Q: What does PBEsol give for the point defect Se_{S} in KInS (Cmcm) (sublattice concentration 1/12)?
A: The calculated gap between filled and empty levels is 0.000 eV.

Q: What does HSE06 give for the point defect Ru_{Nb} in t-lanthanum niobate (sublattice concentration 1/8)?
A: The calculated gap between filled and empty levels is 1.839 eV, the net spin moment of the cell is 1 μB and the largest spin moment on one atom is 0.542 μB.

Task: estimate the r2SCAN result for the neutral point defect V_{As} (next to 2 Al and 2 Ga) in Ga5AlN4As2 (Cm) (periodic cell with 36 atoms).
Answer: calculated gap between filled and empty levels 0.000 eV

Q: What does DD-r2SCANH give for Au substituting for Zn (site 2 of 3) in Cd3Zn3Se5Te (P3m1) (1 in 12)?
A: The calculated gap between filled and empty levels is 0.000 eV.

Task: estimate the LDA result for the point defect Sb_{Se} (site 4 of 8) in Cd4HgZn3Se8 (P3m1) (sublattice concentration 1/24) (remark: doubtful: the moment doesn't fit the electron count, so bands are partly filled on this k-mesh).
Answer: calculated gap between filled and empty levels 0.000 eV

Q: What does r2SCAN give for the point defect Si_{As} (site 1 of 5) in In7AlAs5Sb3 (Pm) (sublattice concentration 1/10)?
A: The calculated gap between filled and empty levels is 0.000 eV.

Task: estimate the TPSSh result for Mg substituting for W in WAlO4 (C2/m) (25% Mg) (remark: doubtful).
Answer: calculated gap between filled and empty levels 0.077 eV

Q: What does HSE06 give for the neutral point defect V_{Sn} in SnSi3 (Pmmn) (periodic cell with 32 atoms)?
A: The calculated gap between filled and empty levels is 0.000 eV.

Task: estimate the mBEEF result for the neutral point defect V_{Mo} (site 1 of 4) in Mo4S3Se3Te2 (Cm) (periodic cell with 24 atoms).
Answer: calculated gap between filled and empty levels 0.096 eV

Task: estimate the PBEsol result for the point defect Ga_{Cd} in MgCdHg2Se4 (I-42m) (sublattice concentration 1/4).
Answer: calculated gap between filled and empty levels 0.000 eV and calculated widest gap near the Fermi level 0.225 eV

Task: estimate the DD-PBE0 result for the neutral point defect V_{B} (site 1 of 5) in Al3B5N5P3 (Cm) (periodic cell with 32 atoms).
Answer: calculated gap between filled and empty levels 0.000 eV

Task: estimate the HSE06+D3(BJ) result for Br substituting for S (site 1 of 3) in TeS (P1) (16.7% Br).
Answer: calculated gap between filled and empty levels 0.000 eV

Task: estimate the SOGGA result for the point defect H_{O} in cubic nickel oxide (sublattice concentration 1/16) (remark: not the ground state; doubtful: the moment doesn't fit the electron count, so bands are partly filled on this k-mesh).
Answer: calculated gap between filled and empty levels 0.000 eV

Task: estimate the optB88-vdW result for the point defect In_{Zn} in kesterite Cu2ZnGeTe4 (sublattice concentration 1/4).
Answer: calculated gap between filled and empty levels 0.000 eV

Q: What does DD-RSH-CAM give for the point defect S_{Cl} in Ba3In2O5Cl2 (I4/mmm) (sublattice concentration 1/4)?
A: The calculated gap between filled and empty levels is 0.000 eV, the net spin moment of the cell is 1 μB and the largest spin moment on one atom is 0.393 μB.

Task: estimate the r2SCAN result for the point defect Ag_{Nb} in Nb3Al2C (P4132) (sublattice concentration 1/12).
Answer: calculated gap between filled and empty levels 0.000 eV

Task: estimate the HISS result for As substituting for S (next to 2 Al) in AcAlS3 (C2/m) (1 in 18).
Answer: calculated gap between filled and empty levels 1.647 eV, net spin moment of the cell 1 μB and largest spin moment on one atom 0.359 μB

Q: What does r2SCAN give for the point defect Cu_{Zn} in a sheet of zinc indium selenide (ZnIn2Se4) (sublattice concentration 1/4) (remark: doubtful: the moment doesn't fit the electron count, so bands are partly filled on this k-mesh)?
A: The calculated gap between filled and empty levels is 0.000 eV.

Task: estimate the vdW-DF3-opt2 result for the point defect Te_{Sb} (8-fold site) in NaInSb (P1) (sublattice concentration 1/12).
Answer: calculated gap between filled and empty levels 0.000 eV

Q: What does HSE06 give for Cs2OsO2F4 (C2/m)?
A: The calculated gap between filled and empty levels is 3.162 eV.

Task: estimate the HSE06 result for the point defect F_{C} (site 1 of 8) in 24R-silicon carbide (R3m) (12.5% F substitution).
Answer: calculated gap between filled and empty levels 0.000 eV

Q: What does HSE06 give for the point defect Cu_{Mg} in MgAgCl3 (P-31m) (sublattice concentration 1/6)?
A: The calculated gap between filled and empty levels is 2.322 eV, the net spin moment of the cell is 1 μB and the largest spin moment on one atom is 0.665 μB.

Q: What does DD-RSH-CAM give for the point defect Zr_{Ta} in K3Ta2BiO9 (P-3m1) (sublattice concentration 1/4)?
A: The calculated gap between filled and empty levels is 0.000 eV and the largest spin moment on one atom is 0.184 μB.

Q: What does rVV10 give for the point defect P_{Sb} (next to 4 Se and 2 Te) in Bi4Sb2Se4Te5 (P1) (sublattice concentration 1/4)?
A: The calculated gap between filled and empty levels is 0.186 eV.